When MgGa2GeN4 (Amm2) is calculated with LC-ωPBE, the absorption edge at α = 10 μm⁻¹ is 7.906 eV, the reflectivity R(λ = 589 nm) is 8.933 %, the n(589 nm) is 1.853, the k (589 nm) is 0.000, the n(193 nm) is 2.029 and the k (193 nm) is 0.000.
We ran DFT (PBEsol) on BiSbOS2 (Cmc21) and found that its absorption edge at α = 10 μm⁻¹ is 1.662 eV, its reflectivity R(λ = 589 nm) is 45.63 %, its n(589 nm) is 4.671, its n(193 nm) is 1.244 and its k (193 nm) is 2.001.
When SrCaMg4Al4N8 (P1) is calculated with MS2, the absorption edge at α = 10 μm⁻¹ is 3.736 eV, the reflectivity R(λ = 589 nm) is 16.22 %, the n(589 nm) is 2.349, the k (589 nm) is 0.000, the n(193 nm) is 2.179 and the k (193 nm) is 1.180.
We ran DFT (PBEsol) on Al2TaNbO8 (P2) and found that its absorption edge at α = 10 μm⁻¹ is 3.813 eV, its reflectivity R(λ = 589 nm) is 17.02 %, its n(589 nm) is 2.405, its k (589 nm) is 0.000, its n(193 nm) is 1.767 and its k (193 nm) is 0.975.
When BeHg2PbS4 (P-42m) is calculated with SCAN, the absorption edge at α = 10 μm⁻¹ is 1.760 eV, the reflectivity R(λ = 589 nm) is 27.45 %, the n(589 nm) is 3.142, the k (589 nm) is 0.407, the n(193 nm) is 1.976 and the k (193 nm) is 1.639.
When Sr3Al3Si2NbO14 (P321) is calculated with DD-PBE0, the absorption edge at α = 10 μm⁻¹ is 6.926 eV, the reflectivity R(λ = 589 nm) is 6.504 %, the n(589 nm) is 1.685, the k (589 nm) is 0.000, the n(193 nm) is 1.941 and the k (193 nm) is 0.000.
We ran r2SCAN meta-GGA on Na2ZrTeO6 (R-3) and found that its absorption edge at α = 10 μm⁻¹ is 4.931 eV, its reflectivity R(λ = 589 nm) is 10.59 %, its n(589 nm) is 1.965, its k (589 nm) is 0.000, its n(193 nm) is 2.480 and its k (193 nm) is 1.197.
When WMoSTe3 (P21/m) is calculated with HSE06 hybrid DFT, the absorption edge at α = 10 μm⁻¹ is 1.690 eV, the reflectivity R(λ = 589 nm) is 42.28 %, the n(589 nm) is 4.520, the k (589 nm) is 0.924, the n(193 nm) is 1.481 and the k (193 nm) is 2.195.
We ran revPBE0 on ramsdellite titania and found that its absorption edge at α = 10 μm⁻¹ is 5.232 eV, its reflectivity R(λ = 589 nm) is 14.73 %, its n(589 nm) is 2.246, its k (589 nm) is 0.000, its n(193 nm) is 2.714 and its k (193 nm) is 1.476. As measured, TiO2 (phase not stated) has a refractive index of 2.555 (single crystal, at 690.7 nm, 298 K).
When Ca2AgAu3Si2S8 (P2) is calculated with r2SCAN meta-GGA, the absorption edge at α = 10 μm⁻¹ is 3.105 eV, the reflectivity R(λ = 589 nm) is 21.24 %, the n(589 nm) is 2.710, the k (589 nm) is 0.012, the n(193 nm) is 2.185 and the k (193 nm) is 1.544.
We ran DFT (PBEsol) on B4AsP3 (P-43m) and found that its absorption edge at α = 10 μm⁻¹ is 3.421 eV, its reflectivity R(λ = 589 nm) is 29.30 %, its n(589 nm) is 3.360, its k (589 nm) is 0.023, its n(193 nm) is 2.458 and its k (193 nm) is 3.832.
When Zn2SnS4 (P-42m) is calculated with DFT (PBEsol), the absorption edge at α = 10 μm⁻¹ is 2.493 eV, the reflectivity R(λ = 589 nm) is 25.17 %, the n(589 nm) is 2.992, the k (589 nm) is 0.241, the n(193 nm) is 2.264 and the k (193 nm) is 1.983.
We ran evGW0@r2SCAN on magnesium tetraphosphide (P21/c) and found that its absorption edge at α = 10 μm⁻¹ is 2.965 eV, its reflectivity R(λ = 589 nm) is 28.41 %, its n(589 nm) is 3.281, its k (589 nm) is 0.070, its n(193 nm) is 2.668 and its k (193 nm) is 2.414.
When silicon dioxide (P1) is calculated with DFT (PBEsol), the absorption edge at α = 10 μm⁻¹ is 7.693 eV, the reflectivity R(λ = 589 nm) is 3.707 %, the n(589 nm) is 1.477, the k (589 nm) is 0.000, the n(193 nm) is 1.650 and the k (193 nm) is 0.005. Experimentally, SiO2 (cristobalite) has a refractive index of 1.487 (at 589 nm).
We ran r2SCAN meta-GGA on Li2ZnSiS4 (C2) and found that its absorption edge at α = 10 μm⁻¹ is 4.713 eV, its reflectivity R(λ = 589 nm) is 15.09 %, its n(589 nm) is 2.270, its k (589 nm) is 0.000, its n(193 nm) is 2.425 and its k (193 nm) is 1.661.
When BeHg3S4 (P-43m) is calculated with HSE06 hybrid DFT, the absorption edge at α = 10 μm⁻¹ is 2.687 eV, the reflectivity R(λ = 589 nm) is 23.95 %, the n(589 nm) is 2.879, the k (589 nm) is 0.312, the n(193 nm) is 2.697 and the k (193 nm) is 1.364.